HSE06 predicts that Ni₂ZnAl₂ in P4/mbm has a bulk elastic modulus of 140 GPa.

r2SCAN predicts that Cu₂ZnSiS₂Se₂ in C2 has a bulk elastic modulus of 80 GPa.

SevenNet-0 (machine-learned potential) predicts that K₂FeNiCl₆ in C2 has a bulk elastic modulus of 9 GPa.

PBEsol predicts that Mg₂RhSi in P6₃/mmc has a bulk elastic modulus of 101 GPa.

r2SCAN predicts that Mg₃Y₃Au₂Ag in P6̄2m has a bulk elastic modulus of 72 GPa.

rev-vdW-DF2 gives SiSbSe₃ in R3̄ a bulk elastic modulus of 28 GPa.

SevenNet-0 (machine-learned potential) gives MgZr₃Ir₂NiGa₂ in Amm2 a bulk elastic modulus of 120 GPa.

SevenNet-0 (machine-learned potential) predicts that Hf₃Pd₂In₃ in P6̄2m has a bulk elastic modulus of 123 GPa.

MACE-MPA-0 (machine-learned potential) gives Ca12Sn3SiO4 in Im-3m a bulk elastic modulus of 60 GPa.

PBEsol gives Sc4Ge2O in I4/mmm a bulk elastic modulus of 104 GPa.

MACE-MPA-0 (machine-learned potential) predicts that Nb2MoW5 in Immm has a bulk elastic modulus of 321 GPa.

PET-OMAD-S+D3(BJ) (machine-learned potential) predicts that Bi₂IBr₅ in P1 has a bulk elastic modulus of 14 GPa.

r2SCAN predicts that TiTa₄Mn₅ in P4/mmm has a bulk elastic modulus of 239 GPa.

PET-OMAD-S (machine-learned potential) predicts that CdHgMg₄S₄Se₂ in Pm has a bulk elastic modulus of 53 GPa.

PBEsol predicts that Hf₃CuC in Cmcm has a bulk elastic modulus of 159 GPa.

r2SCAN+D3(BJ) predicts that Zr4Se2TeS5 in Cm has a bulk elastic modulus of 33 GPa.